Calculated properties

Q: What does GGA-PBEsol give for a 3-atom Pt cluster on the bare, p(2×2)-reconstructed Ge(100) surface with buckled dimers (putative global minimum, including any reaction with the surface) (remark: the same calculation in r2SCAN+rVV10 missed its lab check; an atom lies within the surface; it reacts with the surface, and a lower structure may well be missing)?
A: The binding energy per atom against isolated adatoms (positive if bound) is 0.09 eV.

Q: What does r2SCAN+rVV10 give for a 3-atom bismuth cluster adsorbed on the hydrogen-passivated 4H-SiC(0001) surface (one H per outermost Si) (most stable configuration found, no reaction with the surface) (remark: this method missed its lab check; rests on an intact structure that is metastable against reacting with the surface)?
A: The binding energy per atom against isolated adatoms (positive if bound) is 1.45 eV and the energy to detach one atom as an isolated adatom is 2.16 eV.

Q: What does rev-vdW-DF2 give for the Pt_2 cluster on the clean wurtzite ZnO(10-10) surface (most stable configuration found, no reaction with the surface) (remark: the same calculation in r2SCAN+rVV10 missed its lab check; the intact adatom is only metastable)?
A: The binding energy per atom against isolated adatoms (positive if bound) is 0.52 eV and the energy to detach one atom as an isolated adatom is 1.04 eV.

Task: estimate the r2SCAN+rVV10 result for a 4-atom Co cluster on bare IrO2(110) (lowest form found, unreacted with the surface) (remark: this method missed its lab check; may include a change of the surface itself; the thin slab distorts).
Answer: binding energy per atom against isolated adatoms (positive if bound) 0.47 eV

Q: What does r2SCAN+rVV10 give for Ru_3 on clean rutile TiO2(110) (most stable configuration found, no reaction with the surface) (remark: this method missed its lab check; the intact adatom is only metastable; depends on the slab's thickness)?
A: The binding energy per atom against isolated adatoms (positive if bound) is 1.27 eV and the energy to detach one atom as an isolated adatom is 1.84 eV.

Task: estimate the r2SCAN+rVV10 result for 3-atom iron cluster on an unsupported MoS2 monolayer with one out of 16 upper-layer S atoms missing (most stable configuration found, no reaction with the surface) (remark: this method missed its lab check; each separated part has a vacancy of its own; rests on an intact structure that is metastable against reacting with the surface).
Answer: binding energy per atom against isolated adatoms (positive if bound) -0.42 eV and energy to detach one atom as an isolated adatom -0.17 eV

Q: What does GGA-PBEsol give for a 3-atom Zn cluster on bare cubic TaN(100), distorted (lowest form found, unreacted with the surface) (remark: the same calculation in r2SCAN+rVV10 missed its lab check; a soft, vacancy-free slab, unlike the real crystal)?
A: The binding energy per atom against isolated adatoms (positive if bound) is 0.32 eV, the energy to detach one atom as an isolated adatom is 0.49 eV, the energy per atom relative to the bulk metal is 0.57 eV and the binding energy per atom against free atoms (positive if bound) is 1.01 eV.

Task: estimate the rev-vdW-DF2 result for Bi_3 adsorbed on pristine β-Si3N4(0001) (most stable configuration found, no reaction with the surface) (remark: the same calculation in r2SCAN+rVV10 missed its lab check; the surface is metastable, as it has a lower form).
Answer: binding energy per atom against isolated adatoms (positive if bound) 0.71 eV, energy to detach one atom as an isolated adatom 0.99 eV and binding energy per atom against free atoms (positive if bound) 3.75 eV

Q: What does rev-vdW-DF2 give for a 2-atom Rh cluster on hydroxylated monoclinic HfO2(-111), with 2.3 terminal OH and 2.3 bridging OH per nm² (lowest form found, unreacted with the surface) (remark: the same calculation in r2SCAN+rVV10 missed its lab check; may include a change of the surface itself; rests on an intact structure that is metastable against reacting with the surface)?
A: The binding energy per atom against isolated adatoms (positive if bound) is 0.21 eV and the energy to detach one atom as an isolated adatom is 0.42 eV.

Task: estimate the r2SCAN+rVV10 result for a 6-atom Nb cluster on bare TiN(111), ending in Ti (lowest form found, unreacted with the surface) (remark: this method missed its lab check; a larger cell may hold a lower, longer shape; the program warned about an electronic state; the slab's magnetism may be an artefact).
Answer: binding energy per atom against isolated adatoms (positive if bound) 0.68 eV and energy to detach one atom as an isolated adatom 1.01 eV

Q: What does GGA-PBEsol give for Re_3 cluster on 1L-MoSe2 (most stable configuration found, no reaction with the surface) (remark: the same calculation in r2SCAN+rVV10 missed its lab check; rests on an intact structure that is metastable against reacting with the surface)?
A: The binding energy per atom against isolated adatoms (positive if bound) is 2.51 eV, the energy to detach one atom as an isolated adatom is 4.25 eV, the energy per atom relative to the bulk metal is 4.34 eV and the binding energy per atom against free atoms (positive if bound) is 4.45 eV.

Q: What does GGA-PBEsol give for cluster of 6 Mg atoms on Pt(111) (most stable configuration found, no reaction with the surface) (remark: the same calculation in r2SCAN+rVV10 missed its lab check; a larger cell may hold a lower, longer shape)?
A: The binding energy per atom against isolated adatoms (positive if bound) is -0.29 eV, the energy to detach one atom as an isolated adatom is -0.43 eV, the energy per atom relative to the bulk metal is -1.26 eV, the binding energy per atom against free atoms (positive if bound) is 2.97 eV, the energy to split into adsorbed clusters of 4 and 2 atoms is -0.56 eV and the energy to split into adsorbed clusters of 3 and 3 atoms is -0.74 eV.

Q: What does r2SCAN+rVV10 give for In_5 cluster on 1L-MoTe2 (most stable configuration found, no reaction with the surface) (remark: this method missed its lab check)?
A: The binding energy per atom against isolated adatoms (positive if bound) is 0.49 eV, the energy to detach one atom as an isolated adatom is 0.56 eV, the binding energy per atom against free atoms (positive if bound) is 1.80 eV and the energy to split into adsorbed clusters of 3 and 2 atoms is 1.50 eV.

Q: What does GGA-PBEsol give for Fe_5 cluster on 1L-WS2 (most stable configuration found, no reaction with the surface) (remark: the same calculation in r2SCAN+rVV10 missed its lab check)?
A: The binding energy per atom against isolated adatoms (positive if bound) is 0.89 eV, the energy to detach one atom as an isolated adatom is 1.01 eV, the energy per atom relative to the bulk metal is 2.20 eV and the binding energy per atom against free atoms (positive if bound) is 3.46 eV.

Q: What does GGA-PBEsol give for the Sb_n cluster (n = 2) adsorbed on a 1T-phase HfS2 monolayer (most stable configuration found, no reaction with the surface) (remark: the same calculation in r2SCAN+rVV10 missed its lab check)?
A: The binding energy per atom against isolated adatoms (positive if bound) is 0.87 eV, the energy to detach one atom as an isolated adatom is 1.75 eV and the binding energy per atom against free atoms (positive if bound) is 1.89 eV.

Q: What does RPBE give for a 6-atom Mn cluster on bare RuAl(110) (lowest form found, unreacted with the surface) (remark: the same calculation in r2SCAN+rVV10 missed its lab check)?
A: The binding energy per atom against isolated adatoms (positive if bound) is 0.14 eV, the energy to detach one atom as an isolated adatom is 0.19 eV, the binding energy per atom against free atoms (positive if bound) is 3.10 eV and the energy to split into adsorbed clusters of 3 and 3 atoms is 0.28 eV.